Computed values

- Gd3ZrO (P-4m2), -4.5% uniaxial strain along [001]: MACE-MPA-0 (machine-learned potential) volume 23.0 Å³ per atom